{"formula": "amorphous phase of In-Ga-Zn-O with 1:1:2 cation stoichiometry", "case": "O atom (bonded to 1 In and 2 Zn at 1.90 to 2.14 Å), defect-free, quenched sample 5", "xc": "r²SCAN", "remark": "such values missed their lab check; a learned potential made the glass", "quadrupole coupling C_Q of ¹⁷O [MHz]": 3.78, "field-gradient asymmetry η": 0.49}
{"formula": "a-InGaZnO4 cooled at a rate of 3 × 10¹² K/s", "case": "Ga atom (bonded to 4 O at 1.78 to 1.89 Å), defect-free, quenched sample 8", "xc": "r²SCAN", "remark": "such values missed their lab check; a learned potential made the glass", "quadrupole coupling C_Q of ⁷¹Ga [MHz]": 16.2, "field-gradient asymmetry η": 0.83}